Computed values

Sc<sub>2</sub>Pt<sub>8</sub>As (P4/mmm, no. 123), neutral missing platinum atom (site 3 of 3), 33-atom cell by DFT (r2SCAN) -> average outward movement of the atoms coordinating the defect site -0.033 Å, maximum host-atom displacement Δr<sub>max</sub> 0.067 Å
YPd<sub>5</sub>Si (P4/mmm, no. 123), neutral missing silicon atom, 28-atom cell by DFT (r2SCAN) -> average outward movement of the atoms coordinating the defect site -0.024 Å, maximum host-atom displacement Δr<sub>max</sub> 0.029 Å
MgZn<sub>6</sub>O<sub>7</sub> (Cm, no. 8), neutral missing oxygen atom (site 2 of 7), 28-atom cell by hybrid DFT (HSE06) -> average outward movement of the atoms coordinating the defect site -0.109 Å, maximum host-atom displacement Δr<sub>max</sub> 0.219 Å
In<sub>6</sub>GaAlN<sub>8</sub> (Cm, no. 8), neutral missing indium atom (site 2 of 6), 32-atom cell by DFT (r2SCAN) -> average outward movement of the atoms coordinating the defect site 0.175 Å, maximum host-atom displacement Δr<sub>max</sub> 0.248 Å
MnPd<sub>3</sub> (P6<sub>3</sub>/mmc, no. 194), neutral missing manganese atom, 24-atom cell by DFT (r2SCAN) -> average outward movement of the atoms coordinating the defect site -0.017 Å, maximum host-atom displacement Δr<sub>max</sub> 0.027 Å
Hf<sub>5</sub>CuSb<sub>3</sub> (P6<sub>3</sub>/mcm, no. 193), neutral hafnium antisite on the copper site, 36-atom cell by DFT (r2SCAN) -> average outward movement of the atoms coordinating the defect site 0.161 Å, maximum host-atom displacement Δr<sub>max</sub> 0.230 Å
ordered AlP<sub>0.5</sub>Sb<sub>0.5</sub> (R3m, no. 160), neutral aluminum antisite on the antimony site (site 1 of 2), 72-atom cell by DFT (r2SCAN) -> average outward movement of the atoms coordinating the defect site -0.083 Å, maximum host-atom displacement Δr<sub>max</sub> 0.180 Å
Sr<sub>3</sub>Cu<sub>4</sub>As<sub>4</sub> (P-3m1, no. 164), neutral missing strontium atom (site 2 of 2), 33-atom cell by DFT (r2SCAN) -> average outward movement of the atoms coordinating the defect site -0.005 Å, maximum host-atom displacement Δr<sub>max</sub> 0.055 Å
Y<sub>3</sub>AuZn<sub>2</sub> (P4/mmm, no. 123), neutral missing zinc atom, 24-atom cell by DFT (r2SCAN) -> average outward movement of the atoms coordinating the defect site -0.013 Å, maximum host-atom displacement Δr<sub>max</sub> 0.035 Å
Fe<sub>3</sub>Co<sub>2</sub>Pt<sub>3</sub>Ni<sub>4</sub> (Pm, no. 6), neutral iron antisite on the cobalt site (next to 4 Fe, 5 Ni and 3 Pt), 24-atom cell by DFT (PBEsol) -> average outward movement of the atoms coordinating the defect site 0.009 Å, maximum host-atom displacement Δr<sub>max</sub> 0.036 Å
LiMnPO5 (P-1), neutral Mn vacancy (site 2 of 2), 32-atom cell by hybrid DFT (HSE06) (remark: doubtful) -> average outward movement of the atoms coordinating the defect site 0.179 Å, maximum host-atom displacement Δr<sub>max</sub> 1.479 Å
Pt<sub>9</sub>AuCu<sub>2</sub> (P4/mmm, no. 123), neutral missing platinum atom (site 4 of 4), 48-atom cell by DFT (r2SCAN) -> average outward movement of the atoms coordinating the defect site -0.048 Å, maximum host-atom displacement Δr<sub>max</sub> 0.114 Å
MgScGa (P31m, no. 157), neutral missing scandium atom, 27-atom cell by DFT (r2SCAN) -> average outward movement of the atoms coordinating the defect site 0.001 Å, maximum host-atom displacement Δr<sub>max</sub> 0.385 Å
Mg<sub>2</sub>Co<sub>3</sub>Ga (R-3m, no. 166), neutral missing cobalt atom, 24-atom cell by DFT (r2SCAN) -> average outward movement of the atoms coordinating the defect site 0.011 Å, maximum host-atom displacement Δr<sub>max</sub> 0.082 Å
YScCu (I4mm, no. 107), neutral yttrium antisite on the copper site, 27-atom cell by DFT (r2SCAN) (remark: doubtful: the result may have an error that comes from the set-up or the analysis) -> average outward movement of the atoms coordinating the defect site 0.082 Å
LaFe<sub>4</sub>Al<sub>8</sub> (I4/mmm, no. 139), neutral missing iron atom, 26-atom cell by DFT (r2SCAN) -> average outward movement of the atoms coordinating the defect site 0.018 Å, maximum host-atom displacement Δr<sub>max</sub> 0.071 Å
Ta<sub>4</sub>InC<sub>2</sub>P (P-6m2, no. 187), neutral phosphorus antisite on the carbon site, 32-atom cell by DFT (r2SCAN) -> average outward movement of the atoms coordinating the defect site 0.150 Å, maximum host-atom displacement Δr<sub>max</sub> 0.190 Å
ordered ZnS<sub>0.125</sub>Te<sub>0.875</sub> (R3m, no. 160), neutral missing tellurium atom (site 5 of 7), 48-atom cell by hybrid DFT (HSE06) (remark: doubtful: the cells may differ in a second way, such as a distortion that only some of them made, so their differences needn't come from the stated change) -> average outward movement of the atoms coordinating the defect site -0.364 Å, maximum host-atom displacement Δr<sub>max</sub> 0.855 Å
Sc2RhZn (Fm-3m), neutral Sc-on-Zn antisite, 32-atom cell by DFT (r2SCAN) -> average outward movement of the atoms coordinating the defect site 0.091 Å, maximum host-atom displacement Δr<sub>max</sub> 0.091 Å
LaSnSe (I4/mmm, no. 139), neutral tin antisite on the selenium site, 30-atom cell by DFT (r2SCAN) -> average outward movement of the atoms coordinating the defect site 0.188 Å, maximum host-atom displacement Δr<sub>max</sub> 0.316 Å
BaPdTe (P-6m2, no. 187), neutral missing barium atom (site 2 of 2), 36-atom cell by DFT (r2SCAN) -> average outward movement of the atoms coordinating the defect site 0.004 Å, maximum host-atom displacement Δr<sub>max</sub> 0.051 Å
Co2NiAl3 (P3m1), neutral Al vacancy (next to 6 Al, 3 Co and 3 Ni), 54-atom cell by DFT (r2SCAN) -> average outward movement of the atoms coordinating the defect site -0.024 Å, maximum host-atom displacement Δr<sub>max</sub> 0.066 Å
W3Mo5 (Im-3m), neutral Mo vacancy (next to 2 Mo and 6 W), 32-atom cell by DFT (r2SCAN) -> average outward movement of the atoms coordinating the defect site -0.018 Å, maximum host-atom displacement Δr<sub>max</sub> 0.028 Å
MgCd<sub>2</sub>Zn<sub>4</sub>Te<sub>7</sub> (R3m, no. 160), neutral magnesium antisite on the zinc site (site 4 of 4), 42-atom cell by hybrid DFT (HSE06) -> average outward movement of the atoms coordinating the defect site 0.099 Å, maximum host-atom displacement Δr<sub>max</sub> 0.104 Å
Zr<sub>2</sub>TaS<sub>6</sub>, neutral tantalum antisite on the zirconium site in a sheet, 27-atom cell by DFT (r2SCAN) -> average outward movement of the atoms coordinating the defect site -0.081 Å
In<sub>4</sub>Sn<sub>5</sub> (I4/mmm, no. 139), neutral missing indium atom, 27-atom cell by DFT (r2SCAN) -> average outward movement of the atoms coordinating the defect site -0.042 Å, maximum host-atom displacement Δr<sub>max</sub> 0.253 Å
Y<sub>10</sub>Ga<sub>3</sub>Bi<sub>3</sub> (P-62m, no. 189), neutral missing yttrium atom (next to 2 Bi, 3 Ga and 10 Y), 32-atom cell by DFT (r2SCAN) -> average outward movement of the atoms coordinating the defect site -0.003 Å, maximum host-atom displacement Δr<sub>max</sub> 0.188 Å
Fe<sub>3</sub>Pt<sub>4</sub>PdNi<sub>4</sub> (Pm, no. 6), neutral nickel antisite on the iron site (next to 5 Ni and 7 Pt), 24-atom cell by DFT (r2SCAN) -> average outward movement of the atoms coordinating the defect site 0.002 Å, maximum host-atom displacement Δr<sub>max</sub> 0.022 Å
SrLaO (P-1, no. 2), neutral missing strontium atom (12-fold site), 36-atom cell by DFT (r2SCAN) -> average outward movement of the atoms coordinating the defect site -0.027 Å, maximum host-atom displacement Δr<sub>max</sub> 0.316 Å
TaIrO<sub>4</sub> (C2/m, no. 12), neutral iridium antisite on the tantalum site, 48-atom cell by DFT (r2SCAN) -> average outward movement of the atoms coordinating the defect site 0.009 Å, maximum host-atom displacement Δr<sub>max</sub> 0.387 Å
Cd<sub>6</sub>ZnS<sub>7</sub> (I-4m2, no. 119), neutral zinc antisite on the cadmium site (site 1 of 3), 28-atom cell by hybrid DFT (HSE06) -> average outward movement of the atoms coordinating the defect site -0.157 Å, maximum host-atom displacement Δr<sub>max</sub> 0.163 Å
Cd<sub>5</sub>HgTe<sub>6</sub> (P1, no. 1), neutral mercury antisite on the tellurium site (site 1 of 6), 24-atom cell by hybrid DFT (HSE06) -> average outward movement of the atoms coordinating the defect site 0.077 Å, maximum host-atom displacement Δr<sub>max</sub> 0.283 Å